At the r2SCAN+rVV10 level, S on Te's site in free-standing monolayer 2H-MoTe2 shows a most stable charge with Fermi level in mid gap of 0.00 e.
At the rev-vdW-DF2 level, an adatom of Bi on free-standing monolayer 2H-WSe2 shows a most stable charge with Fermi level in mid gap of 0.00 e.
According to r2SCAN+rVV10, S vacancy filled by CH2 in a freestanding 2H-MoS2 monolayer has a most stable charge with Fermi level in mid gap of 0.00 e.
At the r2SCAN+rVV10 level, isolated Cl adatom on an unsupported InSe monolayer shows a most stable charge with Fermi level in mid gap of 1 e.
At the r2SCAN+rVV10 level, Be_Sn defect in a free-standing 1T-SnS2 monolayer shows a most stable charge with Fermi level in mid gap of 0.00 e.
According to rev-vdW-DF2, Ti on W's site in free-standing monolayer 2H-WS2 has a most stable charge with Fermi level in mid gap of -1 e.
According to rev-vdW-DF2, Sb on Sn's site in free-standing monolayer 1T-SnSe2 has a most stable charge with Fermi level in mid gap of 0.00 e.
At the DFT-HSE06 level, an adatom of Pd on free-standing monolayer 1T-HfS2 shows a most stable charge with Fermi level in mid gap of 0.00 e, a highest stable charge of 1 e and a lowest stable charge of 0.00 e.
At the rev-vdW-DF2 level, isolated Ti adatom on an unsupported GaS monolayer shows a most stable charge with Fermi level in mid gap of 0.00 e.
At the rev-vdW-DF2 level, P_Se defect in a free-standing 2H-MoSe2 monolayer shows a most stable charge with Fermi level in mid gap of -1 e.
At the DFT-HSE06 level, Y on N's site in free-standing monolayer h-BN shows a most stable charge with Fermi level in mid gap of 0.00 e, a highest stable charge of 1 e and a lowest stable charge of -1 e.
At the dielectric-dependent range-separated hybrid r2SCAN level, Se_P in free-standing monolayer phosphorene shows a most stable charge with Fermi level in mid gap of 0.00 e, a highest stable charge of 1 e and a lowest stable charge of -1 e.
At the DFT-HSE06 level, a double S vacancy on adjacent sites, one on each face of the sheet, in unsupported monolayer 1T-PtS2 shows a most stable charge with Fermi level in mid gap of 0.00 e, a highest stable charge of 1 e and a lowest stable charge of -1 e.